Simulation summary

With GFN1-xTB (tight binding), we obtain for TiIr₇ (Fm3̄m) ((001) plane strained biaxially by +2%, remaining dimensions unchanged) a total energy per atom referenced to zero strain of 16.19 meV atom⁻¹ and an avg. in-plane stress (+ = tension) of 8.057 GPa. With EAM (force field), we obtain for 4H hexagonal Ag ((0001) plane strained biaxially by +2%, remaining dimensions unchanged) a total energy per atom referenced to zero strain of 9.636 meV atom⁻¹ and an avg. in-plane stress (+ = tension) of 4.255 GPa. With MACE-MPA-0 (machine-learned potential), we obtain for corundum-type In₂S₃ ((112̄0)-plane biaxial strain: -1%) a total energy per atom referenced to zero strain of 1.465 meV atom⁻¹ and an avg. in-plane stress (+ = tension) of -1.049 GPa. With r²SCAN, we obtain for Na₂PbI₄ (Cmmm) ((001)-plane biaxial strain: +2.4%) a total energy per atom referenced to zero strain of 3.019 meV atom⁻¹ and an avg. in-plane stress (+ = tension) of 0.492 GPa. Calculations on cinnabar (HgS) (P3221) (+0.75% shear strain between [0001] and [1-100]) with SevenNet-l3i5+D3(BJ) (machine-learned potential) yield a total energy per atom referenced to zero strain of 0.083 meV atom⁻¹ and a shear stress component of 0.149 GPa. Calculations on Ga3PAs2 (I-4m2) (+2.4% biaxial strain in the (001) plane) with PBEsol yield a total energy per atom referenced to zero strain of 8.733 meV atom⁻¹ and an avg. in-plane stress (+ = tension) of 2.694 GPa. With PBEsol, we obtain for Ruddlesden-Popper Sr2TiO4 (I4/mmm) (+1.5% shear strain between [100] and [001]) a total energy per atom referenced to zero strain of 0.662 meV atom⁻¹ and a shear stress component of 1.057 GPa. Calculations on NbAs (I4₁md) ([100]–[001] shear strain: +3.6%) with revPBE0 yield a total energy per atom referenced to zero strain of 4.608 meV atom⁻¹ and a shear stress component of 3.261 GPa. With r²SCAN, we obtain for Ga₂Se₂Te (I4₁md) ((110)-plane biaxial strain: -1.5%) a total energy per atom referenced to zero strain of 1.929 meV atom⁻¹ and an avg. in-plane stress (+ = tension) of -0.720 GPa. Calculations on CsRbV₂N₄ (F4̄3m) (+2% axial strain along [110] at fixed cross-section) with LDA yield a total energy per atom referenced to zero strain of 3.880 meV atom⁻¹ and a uniaxial stress σ (positive in tension) of 3.525 GPa. With r²SCAN, we obtain for ZnAlPS (R3m) (+1% biaxial strain in the (10-10) plane) a total energy per atom referenced to zero strain of 1.931 meV atom⁻¹ and an avg. in-plane stress (+ = tension) of 1.590 GPa. With MACE-MPA-0 (machine-learned potential), we obtain for MnP-type NiSi (Pnma) (ε_[010] = +2.25%, uniaxial) a total energy per atom referenced to zero strain of 1.016 meV atom⁻¹ and a uniaxial stress σ (positive in tension) of 1.160 GPa. Calculations on NaCuC2 (P4/mmm) (-1% biaxial strain in the (110) plane) with r²SCAN yield a total energy per atom referenced to zero strain of 2.757 meV atom⁻¹ and an avg. in-plane stress (+ = tension) of -2.659 GPa. With r2SCAN+D4, we obtain for Zn₃Al (C2/m) ((010)-plane biaxial strain: +2%) (remark: doubtful: the k-mesh, or the interpolation on it, may be too coarse) a total energy per atom referenced to zero strain of 4.608 meV atom⁻¹ and an avg. in-plane stress (+ = tension) of 1.932 GPa. Calculations on Li₃N (Pm3̄m) (ε_[001] = -2%, uniaxial) with r²SCAN yield a total energy per atom referenced to zero strain of 3.023 meV atom⁻¹ and a uniaxial stress σ (positive in tension) of -2.860 GPa. With revTPSS, we obtain for ordered Ge₀.₁₂₅Si₀.₈₇₅ (I4̄2m) ((001)-plane biaxial strain: +2%) a total energy per atom referenced to zero strain of 5.824 meV atom⁻¹ and an avg. in-plane stress (+ = tension) of 3.132 GPa. Calculations on B₅PAsSb₃ (R3m) ((101̄0)-plane biaxial strain: -0.75%) with r²SCAN yield a total energy per atom referenced to zero strain of 1.700 meV atom⁻¹ and an avg. in-plane stress (+ = tension) of -2.314 GPa. Calculations on ordered PbSe₀.₈Te₀.₂ (R3̄m) ((0001) plane strained biaxially by +2%, remaining dimensions unchanged) with PBEsol yield a total energy per atom referenced to zero strain of 8.048 meV atom⁻¹ and an avg. in-plane stress (+ = tension) of 2.106 GPa. Calculations on RbAu₃Si (R3m) ((112̄0)-plane biaxial strain: +0.5%) with r²SCAN yield a total energy per atom referenced to zero strain of 0.345 meV atom⁻¹ and an avg. in-plane stress (+ = tension) of 0.469 GPa. With PBEsol, we obtain for hexagonal LiO (P63/mmc) (+1.6% biaxial strain in the (10-10) plane) a total energy per atom referenced to zero strain of 1.995 meV atom⁻¹ and an avg. in-plane stress (+ = tension) of 2.576 GPa. With r²SCAN, we obtain for Pt₂P₃N (P2₁) (ε_[010] = -1.5%, uniaxial) a total energy per atom referenced to zero strain of 3.637 meV atom⁻¹ and a uniaxial stress σ (positive in tension) of -5.609 GPa. Calculations on beta-NbNO ((010)-plane biaxial strain: +0.5%) with OFR2 yield a total energy per atom referenced to zero strain of 0.630 meV atom⁻¹ and an avg. in-plane stress (+ = tension) of 2.205 GPa. With GFN1-xTB (tight binding), we obtain for Ti₃C₂N (P3̄m1) (ε_[11̄00] = +1.6%, uniaxial) a total energy per atom referenced to zero strain of 2.574 meV atom⁻¹ and a uniaxial stress σ (positive in tension) of 5.107 GPa. With PBEsol, we obtain for LuInSe₂ (R3m) ((0001)-plane biaxial strain: +0.5%) a total energy per atom referenced to zero strain of 0.314 meV atom⁻¹ and an avg. in-plane stress (+ = tension) of 0.381 GPa.